Simulation summary

With PBEsol, we obtain for rhombohedral CdGa4Bi4Te (space group R3m) a ΔH_f of -0.02 eV per atom. Calculations on trigonal RbKZrF6 (space group P312) with r2SCAN yield a ΔH_f of -3.64 eV per atom. With r2SCAN+D3(BJ)-ATM, we obtain for orthorhombic PTaO4 (space group Amm2) (remark: doubtful: it includes the strain energy of another functional's geometry) a ΔH_f of -2.38 eV per atom. Calculations on orthorhombic HfRhPdCu (space group Pmmm) with r2SCAN yield a ΔH_f of -0.73 eV per atom. Calculations on orthorhombic AlSBr (space group Pmn2_1) with MACE-MPA-0+D3(BJ) (machine-learned potential) yield a ΔH_f of -1.27 eV per atom. With HSE06, we obtain for monoclinic Sc3Rb2CuO6 (space group C2/m) a ΔH_f of -2.60 eV per atom. Calculations on tetragonal BaMnP (space group P4/nmm) with LDA (remark: doubtful: it includes the strain energy of another functional's geometry) yield a ΔH_f of -0.77 eV per atom. With MACE-MPA-0 (machine-learned potential), we obtain for cubic Sr2Rh (space group Fm-3m) a ΔH_f of -0.16 eV per atom.